With r²SCAN+rVV10, we obtain for the reaction N2(g) → N2* (addition to dangling bonds; one N atom bonds to each site) at two neighbouring atoms of a step's edge (bare Si and bare Si) on otherwise H-passivated 4H-SiC(000-1) surface with bilayer-high steps (in-plane supercell area 2.62 nm²) a length of the new N-Si bond in the product (shorter of two) of 1.94 Å and a length of the new N-Si bond in the product (longer of two) of 1.94 Å.